First-principles data

rMS-RPBEl gives In2GaAlAs3P [Cm] a volume of 25.4 Å³/atom.
HSE06 predicts that Rb$_2$TlInBr$_4$ [P2/m, No. 10] has a theoretical band gap of 3.52 eV.
MACE-MPA-0 (machine-learned potential) predicts that ordered BeMgSe$_{1.5}$Te$_{0.5}$ [R3m, No. 160] (-1% strain applied along the [1-100] axis) has a volume of 23.4 Å³/atom.
WC predicts that NbPd$_2$Sn [Fm-3m, No. 225] has a density of states within about 0.2 eV of the Fermi level of 0.698 states/eV per atom and a mean Fermi velocity of 3.872 10⁵ m/s.
r²SCAN predicts that Ta$_3$PtN [Pm-3m, No. 221] (cell parameters taken from V$_3$PtN) has a density of states within about 0.2 eV of the Fermi level of 0.553 states/eV per atom.
PBEsol gives ScSbTi$_4$O$_{11}$ [Cm, No. 8] (remark: doubtful) a mean electron effective mass of 1.38 m_e.
vdW-DF predicts that ScAl3N4 [R3m] has a volume of 11.9 Å³/atom.
r²SCAN gives Tl$_2$PtBr$_2$Cl$_4$ [I4/mmm, No. 139] a mean electron effective mass of 0.57 m_e.